RPBE//rev-vdW-DF2 predicts that the elementary step SiBr* + H* → HBr* + Si* on tetragonal MoSi2(112) with Si termination (remark: not checked against measurements; the surface itself rearranges) has a reaction energy for separately adsorbed reactants and products of 1.19 eV. optB88-vdW//rev-vdW-DF2 predicts that the splitting of CH3NCCH* into CH3N* and CHC* on the RuAl(100) surface with aluminum as the outermost layer (remark: not checked against measurements) has a reaction energy for separately adsorbed reactants and products of 0.56 eV. HSE06-D3(BJ)//r2SCAN+rVV10 predicts that the reaction Ga(CH3)2* → GaCH3* + CH3* (decomposition of an adsorbed fragment; the group's CH3 moves to a surface Si atom that is three or more bonds from its site, and its Ga atom bonds to a surface Si atom that is two bonds from its site) at the two atoms of one dimer (Si-Ga(CH3)2 and Si-CH3) on Si(001)-(2×1), bare except at the reaction site (surface cell area 2.36 nm²) (remark: not checked against measurements) has a reaction energy to the product at the most stable site found of -1.45 eV. optB88-vdW//rev-vdW-DF2 gives the decomposition of chemisorbed or physisorbed Al(CH2CHCH2)Cl2 to surface-bound Al(CH2CHCH2)Cl and Cl on Al/Rh-terminated RhAl(110) (remark: this method puts whole depositions too far uphill) a reaction energy for separately adsorbed reactants and products of -0.06 eV.